At the r2SCAN level, in-plane diffusion of B in the Σ3 (111)/[1$\bar{1}$0] symmetric tilt GB of BCC W (remark: this method missed its lab check) shows a segregation energy from its most stable site in bulk W (negative if bound) of -3.57 eV.